Computed values

* CH3CH2I adsorbed on Mo(110) precovered with 2.3 acac per nm², 1.75 nm² cell, acac: acetylacetonate: rev-vdW-DF2 (remark: this method missed its lab check on clean surfaces; the layer has a lower arrangement that the search missed) E_ads (negative if bound) -0.96 eV
* aqueous-phase H3PO4 attack cleaving the Ge–N linkage of the GeF3-NH2 cluster representing an oxidized germanium nitride surface, 3 extra explicit H2O, [etchant] = 1 M, associative pathway: ωB97M-V/C-PCM//B3LYP-D4 (remark: this method missed its lab check) G_rel of the reactant complex (RC) at 25 °C, with the infinitely separated reactants set to zero 32.8 kJ/mol, ΔG(INT1, adduct) at 25 °C relative to separated reactants -53.3 kJ/mol, ΔG_TS2 relative to the free reactants (Ge-O bond forming, T = 25 °C) -36.2 kJ/mol, relative free energy at 25 °C of the adduct formed as the second intermediate, with the sum of the isolated reactants set to zero -100.2 kJ/mol, ΔG of TS3 vs. separated reactants (Ge-N bond breaking, 3 H transfers, 25 °C) -8.5 kJ/mol, relative free energy of the product complex (PC) at 25 °C, with the sum of the isolated reactants set to zero -89.6 kJ/mol
* non-crystalline In-Zn oxide of metal composition In:Zn = 1:5, O atom (bonded to 4 Zn at 1.99 to 2.03 Å), defect-free quenched configuration #3: DFT-r2SCAN (remark: such values missed their lab check; a learned potential made the glass) electric quadrupole coupling constant C_Q of the O-17 nucleus 2.40 MHz, asymmetry parameter η of the electric field gradient tensor 0.73
* baddeleyite-type hafnium dioxide, S_O-Ca_Hf pair, charge +1, spin 1/2, on the O site with 3 Hf at a mean 2.08 Å, about C1 symmetry, nucleus: S with 1 O at 1.64 Å, 2 Hf at 2.50 to 2.60 Å and 1 Ca at 2.68 Å, part of the defect and with the most spin: PBEsol on HSE06 geometries (remark: this charge is never the stable one) local spin population from Voronoi analysis 0.437 electrons
* cleavage of the Al–As bond by HF in water for the Al(OH)2(H2O)-AsH2 cluster model of AlAs, extra explicit waters: 3, etchant: 1 M, path: new group binds to the metal first: LC-ωPBE-D3(BJ)/SMD//B3LYP-D4 (remark: this method missed its lab check; includes the metal's uptake of water; the metal may hold too few waters) G_rel of the reactant complex (RC) at 25 °C, with the infinitely separated reactants set to zero -14.6 kJ/mol, Gibbs free energy of the first transition state (Al-F bond formation and 2 H transfers) relative to the separated reactants at 25 °C 18.2 kJ/mol, ΔG of the first intermediate (bond unbroken, new non-aqua ligand on the metal) vs. separated reactants at 25 °C -46.4 kJ/mol, relative Gibbs energy of TS2 (2 H transfers, 25 °C, separated reactants = 0) -2.0 kJ/mol, Gibbs free energy of the second intermediate (bond intact, new non-water ligand on the metal) relative to the separated reactants at 25 °C -64.5 kJ/mol, relative Gibbs energy of TS3 (Al-As scission, 25 °C, separated reactants = 0) -59.0 kJ/mol
* reactant complex of the gas-phase ligand exchange MoO2(acac)2 + BH3 → MoH(O)2(acac) + BH2OC(CH3)(CHC(CH3)(O)), singlet; acac: acetylacetonate: PBE0-D3(BJ)//ωB97X-D3(BJ) (remark: not checked against measurements) enthalpy minus the summed enthalpies of the isolated reactants, all at 298 K -93.1 kJ/mol
* bare β-Si3N4(0001), Hf atom (bonded to 4 N, and to 3 N of the surface) of intact adsorbed Hf(NEtMe)4, coverage 0.67 per nm²: r2SCAN ΔSCF on r2SCAN+rVV10 geometries (remark: not checked against measurements; the surface is metastable, as it has a lower form; partly dissociated, with a bond stretched by over 18%; less sure for a transition metal in a compound) initial-state Hf 4f7/2 CLS referenced to Hf bonded to 4 N in Hf(NEtMe)4 vapor 3.22 eV
* Si0.5Ge0.5(100) with each dimer bearing OH at its Si end and H at its Ge end, on alternating sides from dimer to dimer along the row, band of the umbrella of CH3 bonded to N (6 modes per cell) at the reacting site after the step O-H* + Hf(NMe2)4 → O-Hf(NMe2)3* + HNMe2, 1.2 nm² per periodic cell: r2SCAN+rVV10 (remark: not checked against measurements; one random arrangement of the alloy; the product may have lower forms) out-of-plane IR intensity per cell 2.5 km/mol
* non-crystalline La2Si2O7, one H2 molecule, most favorable site in one cell, center to nearest glass atom 2.59 Å before insertion, shortest contact after insertion 2.36 Å for H–O, no thermal motion: r2SCAN+rVV10 (remark: a learned potential made the glass) rigid-host harmonic ω_max of the guest 4280 cm^-1, guest harm. vib. freq. (2nd highest, glass fixed) 620 cm^-1, 3rd highest guest harmonic frequency in the frozen-host approximation 460 cm^-1, 4th highest guest harmonic frequency in the frozen-host approximation 410 cm^-1, 5th highest guest harmonic frequency in the frozen-host approximation 320 cm^-1, 6th highest guest harmonic frequency in the frozen-host approximation 230 cm^-1
* halite-type ZnS with magnesium replacing 16.7% of the host cations, fully relaxed Zn40Mg8S48 supercell, one special quasi-random structure: HSE06 on r2SCAN+rVV10 geometries (remark: this method missed its lab check) calculated band gap (counting any defect levels) 1.4 eV
* α-aluminium oxide (R-3c), point defect Pt_i, overall spin moment 0 μB when the defect charge is +4, 1 μB when it is +3: DFT-r2SCAN (remark: the same atoms are lower as another defect; an unsure charge correction) configuration-coordinate difference ΔQ between the q = +4 and q = +3 equilibrium geometries 1.60 amu^½ Å, largest shift in atomic position between the relaxed +4 and +3 charge states 0.20 Å
* trigonal Ni2Al3 (P-3m1), point defect Ga_Ni, chemical-potential range limited by precipitation of the pure elements or by vacancies forming spontaneously, without other compounds as competing phases: PBEsol on r2SCAN geometries (remark: not checked against measurements) Ga impurity formation energy in the Ni-rich limit, referenced to bulk Ga 1.55 eV, Ga impurity formation energy in the Al-rich limit, referenced to bulk Ga -0.01 eV
* Sn substituting for Cu at the (112)[1-10] symmetric tilt grain boundary in θ-CuAl2, substituting for Cu 1.5 Å from the boundary plane, one solute atom per 0.83 nm²: DFT-r2SCAN (remark: not checked against measurements) E_seg relative to a substitutional site in bulk CuAl2 (negative if bound) -0.23 eV
* Ga/Cu(100) (single adatom): transition-state theory on RPBE with r2SCAN+rVV10's prefactor (remark: the same calculation in r2SCAN+rVV10 missed its lab check on barriers; the prefactor is assumed, and may be tenfold off) exchange rate per path with a surface atom at 25 °C 43 s⁻¹, exchange rate per path with a surface atom at 100 °C 7000 s⁻¹, exchange rate per path with a surface atom at 250 °C 2.3e+06 s⁻¹, exchange rate per path with a surface atom at 400 °C 5.7e+07 s⁻¹
* cubic magnesia (MgO) (Fm-3m), O primary knock-on atom (PKA), E_PKA = 81 eV, one run, T = 0 K, 184 atoms, CN = 6 (Mg), initial velocity along [0.63 1 -0.58], 40° off the PKA→bonded neighbor vector, impact parameter b = 0.9 Å to Mg 3.5 Å ahead: r2SCAN molecular dynamics PE at 28.02 fs, referenced to the perfect lattice 37.13 eV, PE at 41.76 fs, referenced to the perfect lattice 48.65 eV, PE at 61.56 fs, referenced to the perfect lattice 51.40 eV, PE at 93.65 fs, referenced to the perfect lattice 45.46 eV, PE at 138.86 fs, referenced to the perfect lattice 35.52 eV, PE at 209.22 fs, referenced to the perfect lattice 28.92 eV
* gaseous Ga(NEtMe)2, name: bis(ethylmethylamido)gallium: binary-encounter-Bethe (BEB) theory on Hartree-Fock orbitals with an ωB97M-V threshold (remark: this method missed its lab check) maximum total electron-impact ionization cross section 23.6 Å²
* non-crystalline Ga-Zn oxide of metal composition Ga:Zn = 1:5, O atom (bonded to 4 Zn; 3.58 Å from the defect) at an O vacancy (charge 0; the missing O was bonded to 5 Zn; nearest metals Zn at 1.9 Å, Zn at 2.0 Å, Zn at 2.1 Å, Zn at 2.4 Å and Zn at 2.6 Å): HSE06 on r2SCAN geometries (remark: such values missed their lab check; a learned potential made the glass) electric quadrupole coupling constant C_Q of the O-17 nucleus -2.64 MHz
* wurtzite aluminium nitride (P63mc), Si_Al-Hf_Al pair, charge 0, atom: N with 1 Si at 1.83 Å, 2 Al at 1.85 to 1.87 Å and 1 Hf at 2.10 Å, 1.8 Å from the defect: r2SCAN ΔSCF (remark: such values missed their lab check) N 1s core-level shift (CLS) referenced to the ideal bulk crystal -0.24 eV, initial-state contribution to the N 1s core-level shift relative to the perfect crystal 0.12 eV, final-state term of the N 1s CLS (referenced to the defect-free bulk) -0.36 eV
* non-crystalline Y2Si2O7, reaction Si-O + NH3 → Si-NH2 + H-O of one molecule with one Si-O bond, at one 1.61 Å bond between the attacked Si (bonded to 4 O) and the leaving O (bonded to 1 Si and 2 Y, at 120° and 130° to the bond), selected for its low transition state: r2SCAN+rVV10 (remark: a learned potential made the glass; other bonds change too; the attacked bond doesn't fully break) zero-point vibrational energy correction to the reaction energy (isolated molecule and bare glass as reactants) 0.13 eV
* decomposition of SiCl4* into SiCl3* and Cl* over Si-terminated C54 TiSi2(111) with N(CH3)2 preadsorbed at 3.7 × 10¹⁴ cm⁻², slab cell with a surface area of 1.36 nm²: RPBE//rev-vdW-DF2 (remark: the barrier may be too high, as the path starts above the reactants' lowest state) apparent activation barrier, referenced to the gas-phase reactant 2.36 eV, difference in gas-referenced transition-state energy between the covered and clean surfaces (covered − clean) 1.24 eV
* cubic OsAl (Pm-3m), bound Br–vacancy pair, with the vacancy on the Os site,: r2SCAN+rVV10 on rescaled r2SCAN geometries (remark: not checked against measurements; the small cell strains the interstitial, raising its energy) log10 of the vacancy concentration per host atom required to trap 50% of the Br at 100 °C -85.5, log10 of the vacancy concentration per host atom required to trap 50% of the Br at 400 °C -47.9, log10 of the vacancy concentration per host atom required to trap 50% of the Br at 800 °C -30.4
* SiH3Cl* → SiH3* + Cl* on NiSi(111), Ni/Si termination, 1.9 OCH(CH3)CH2NMe2 per nm² precoverage, 1.54 nm² cell, dmap: 1-dimethylamino-2-propoxide: rev-vdW-DF2 (remark: this method missed its lab check on clean surfaces' barriers; the layer has a lower arrangement that the search missed; the barrier may be too low, as DFT didn't follow the whole path) barrier height from the adsorbed reactant to the transition state 0.14 eV, reverse reaction barrier with respect to separately adsorbed products 1.17 eV, apparent activation barrier, referenced to the gas-phase reactant -0.52 eV
* non-crystalline GeSe2, one triplet O2 molecule, at one cell's bottleneck, in a ring of 10 Ge and 10 Se atoms, centred 2.5 Å from the nearest atom of the undisturbed glass, closest contact O to Se 2.89 Å: transition-state theory on r2SCAN+rVV10 (remark: not checked against measurements; a learned potential made the glass; the search can miss sites where the gas takes an electron or reacts; the top is approximate, as no saddle converged; uncertain by an order of magnitude or more; a real film may be far more permeable) log10(P in mol/m/s/Pa) for the given cell, dilute-gas regime, 25 °C -19.2, log10(P in mol/m/s/Pa) for the given cell, dilute-gas regime, 200 °C -17.5, log10(P in mol/m/s/Pa) for the given cell, dilute-gas regime, 400 °C -16.5
* Br/Si(100) at a coverage of 10.2 nm⁻² (substrate initially bare with p(2×2) buckled dimers), recoil ejection of Br from the surface, outermost Br coordinated to 1 Si of the surface, kicked straight out along the normal, lateral cell area 1.18 nm², 0 K: r2SCAN molecular dynamics (remark: this method missed its lab check on differences between elements' cohesive energies; may be off, as the trajectory didn't conserve energy well; from the kinematics of one elastic head-on hit from behind, so not a sputtering threshold) minimum incident He ion energy to reach the recoil threshold 16.3 eV, minimum incident Ne ion energy to reach the recoil threshold 4.59 eV, minimum incident Ar ion energy to reach the recoil threshold 3.32 eV, minimum incident Kr ion energy to reach the recoil threshold 2.96 eV, minimum incident Xe ion energy to reach the recoil threshold 3.14 eV, incident e⁻ energy at the onset of ejection by direct momentum transfer 98.1 keV
* tetragonal tantalum trialuminide (TaAl3) (I4/mmm), D0₂₂, (001)[110] shear, other stress components relaxed: DFT-r2SCAN d(Ta–Al) of the most stretched bond at shear strain γ = 17.5% 3.106 Å
* CH3CH2NHCH3 adsorbate on the Co/Si-terminated CoSi2(110) facet: rev-vdW-DF2 (remark: this method missed its lab check) E_ads (negative if bound) -1.24 eV, formation energy relative to CH4(g), NH3(g) and H2(g) 1.20 eV
* non-crystalline In-Ga oxide of metal composition In:Ga = 3:1, O atom (bonded to 3 In at 2.04 to 2.15 Å) (the higher in coupling of 2 such), defect-free quenched configuration #6: HSE06 on r2SCAN geometries (remark: such values missed their lab check; a learned potential made the glass) electric quadrupole coupling constant C_Q of the O-17 nucleus 6.12 MHz
* cubic trimolybdenum silicide (Mo3Si) (Pm-3n), point defect Ni_Mo, chemical-potential range limited by precipitation of the pure elements or by vacancies forming spontaneously, without other compounds as competing phases: optB86b-vdW on r2SCAN geometries (remark: not checked against measurements) Ni impurity formation energy in the Mo-rich limit, referenced to bulk Ni 1.20 eV, Ni impurity formation energy in the Si-rich limit, referenced to bulk Ni 0.79 eV
* (101) surface of α-cristobalite SiO2 with a single-silanol density of 4.9 nm⁻², etch step (*CH2)(*O)2SiF + CH3F(g) → (*CH2)(*O)SiF2 + *OCH3 (CH3F breaking the Si-O back bond; CH2 in place of one of the site's O neighbours), A_cell = 1.63 nm²: transition-state theory on HSE06-D3(BJ)//r2SCAN+rVV10 with a ωB97M-V cluster correction (remark: r2SCAN+rVV10 missed its lab check on barriers; a lower path may exist) log10(r/s⁻¹) for barrier crossing per vacant site from the gas at 1 Torr and 25 °C -51.4, log10(r/s⁻¹) for barrier crossing per vacant site from the gas at 1 Torr and 250 °C -28.8, log10(r/s⁻¹) for barrier crossing per vacant site from the gas at 1 Torr and 600 °C -16.5, log₁₀[k(25 °C)/s⁻¹] for reaction from the adsorbed complex -47.3, log₁₀[k(250 °C)/s⁻¹] for reaction from the adsorbed complex -22.3, log₁₀[k(600 °C)/s⁻¹] for reaction from the adsorbed complex -8.9
* the gas-phase ion-pair formation e⁻ + SbH2(NMe2) → SbH2⁻ + NMe2⁺ (rearranged) + e⁻: B2GP-PLYP-D3(BJ)//ωB97X-D3(BJ) (remark: not checked against measurements) thermochemical reaction threshold ΔE(0 K) 6.55 eV
* a-InGaZnO4, bare surface, band of the Al-O stretch of O bonded to Al and two Zn (one mode per cell) at the reacting site after the step AlMe2* → AlMe* + Me* (earlier: AlMe3 monomer dissociates at its bond to Me), 1.2 nm² per periodic cell: rev-vdW-DF2 (remark: one small patch, and a learned potential made the glass; the product may have lower forms) average length of the bonds undergoing the stretching vibration 1.738 Å
* 4H-SiC (P63mc), Mg on Si's site next to vanadium (V, which isn't a vacancy) on Si's site, 4H polytype, charge 0, Cs symmetry: RPBE at r2SCAN's lattice ⟨d(Mg–C)⟩ (defect Mg, 4 neighbors, 96-site cell, 1 k-point) 2.098 Å